compound & system & method & remark & result \\
\hline
α-cristobalite SiO$_{2}$(101) with a single-silanol density of 4.9 nm⁻² & band of the C-C stretch of CH3 bonded to C (mixed with the Si-O stretch of O bonded to C and Si; O-C stretch of CH2 bonded to C and O; one mode per cell) at the reacting site after the step O-H* + SiMe3(OEt) → O-SiMe2(OEt)* + CH4, 1.6 nm² cell & r²SCAN+rVV10 & not checked against measurements; the product may have lower forms & infrared intensity (per cell, field normal to the surface) 15 km/mol \\
theta-Al$_{2}$O$_{3}$ & oxygen divacancy ($\mathrm{V_{O}}$–$\mathrm{V_{O}}$), charge -1, spin 1/2, on the O site with 3 Al at a mean 1.83 Å and the O site with 3 Al at a mean 1.79 Å, about C1 symmetry, nucleus: Al with 6 O at 1.84 to 2.04 Å, 5.28 Å from the atom with the most spin & r²SCAN on HSE06 geometries & the isotropic part lacks core polarization & isotropic ²⁷Al hyperfine coupling a 45.5 MHz; axial ²⁷Al hyperfine coupling b (A∥ = a + 2b) 0.53 MHz \\